First-principles data

[r2SCAN+rVV10] cubic strontium selenide (100) covered by tetragonal molybdenum disilicide (001): shortest interatomic distance across the interface = 2.91 Å, potential step due to the interface dipole = 1.81 eV
[r2SCAN+rVV10] tetragonal Si3Ge(112) [diamond structure (110)] covered by cubic TiRu(110): shortest interatomic distance across the interface = 2.42 Å, potential step due to the interface dipole = -0.340 eV
[r2SCAN+rVV10] cubic germanium(100) covered by cubic nickel(100): shortest interatomic distance across the interface = 2.25 Å, potential step due to the interface dipole = 0.412 eV
[r2SCAN+rVV10] silica(001) (P41212) covered by tetragonal Zr3GeO8(001): shortest interatomic distance across the interface = 1.65 Å, potential step due to the interface dipole = -1.03 eV
[r2SCAN+rVV10] tetragonal SrTiN2(001) covered by cubic FeCo(110): shortest interatomic distance across the interface = 1.97 Å, potential step due to the interface dipole = 3.26 eV
[r2SCAN+rVV10] orthorhombic GeAsSe(001) covered by rhombohedral PdCoO2(01-15): shortest interatomic distance across the interface = 2.03 Å, potential step due to the interface dipole = -0.491 eV
[r2SCAN+rVV10] cubic gallium arsenide (100) covered by cubic silver(100), lattice match 2: shortest interatomic distance across the interface = 2.67 Å, potential step due to the interface dipole = -0.323 eV
[r2SCAN+rVV10] orthorhombic lead(II) oxide (100) covered by trigonal Co2AlSi2(01-11): shortest interatomic distance across the interface = 2.89 Å, potential step due to the interface dipole = 0.724 eV
[r2SCAN+rVV10] cubic magnesium oxide (100) covered by tetragonal dimolybdenum nitride (001): shortest interatomic distance across the interface = 2.10 Å, potential step due to the interface dipole = 2.41 eV
[r2SCAN+rVV10] cubic cesium hexafluorogermanate (110) covered by cubic vanadium(110), lattice match 3: shortest interatomic distance across the interface = 2.15 Å, potential step due to the interface dipole = 1.76 eV
[r2SCAN+rVV10] cubic silicon(100) covered by tetragonal Mo3B2(100): shortest interatomic distance across the interface = 2.00 Å, potential step due to the interface dipole = -0.859 eV
[r2SCAN+rVV10] Fm-3m Pt(110) on Fm-3m PbPo(110), fit 2: shortest interatomic distance across the interface = 2.68 Å, potential step due to the interface dipole = 1.46 eV
[r2SCAN+rVV10] cubic cadmium selenide (100) covered by rhombohedral Ba2BiSbO6(01-12), lattice match 3: shortest interatomic distance across the interface = 2.15 Å
[r2SCAN+rVV10] tetragonal CuBSe2(101) covered by orthorhombic SRO(010): shortest interatomic distance across the interface = 1.91 Å, potential step due to the interface dipole = 0.0280 eV
[r2SCAN+rVV10] orthorhombic disilicon dinitride oxide (100) covered by cubic aluminum(111): shortest interatomic distance across the interface = 1.90 Å
[r2SCAN+rVV10] hexagonal tungsten diselenide (0001) covered by cubic FeCo(110): shortest interatomic distance across the interface = 2.49 Å, potential step due to the interface dipole = 0.657 eV